First-principles data

surface-fluorinated monoclinic HfO2(-111) (F coverage: 18.3 atoms/nm²), top Hf atom (originally bonded to already come out onto the surface, 6.3 Å from its site, and has 6 F) carrying 2 NH2 (the surface has 2 F fewer), in a rebuilt form of the surface, 1.31 nm² cell | r2SCAN+rVV10 (remark: the surface has many rebuilt forms, and lower ones may exist; the surface is metastable, as it has a lower form) | atomic charge of Hf from Bader analysis: 2.73 e | total Bader charge of the ligands: -1.10 e | distance the Hf atom is displaced outwards: -0.71 Å | d_min(Hf–surface): 2.18 Å | number of surface bonds retained by the Hf atom: 2